Computed values

Q: What does revTPSS give for WTi3Si2Ge2 (Pm)?
A: The density of states within about 0.2 eV of the Fermi level is 0.498 states/eV per atom.

Q: What does PBE+D3(BJ) give for WNbS3Te (P3m1)?
A: The density of states within about 0.2 eV of the Fermi level is 0.696 states/eV per atom.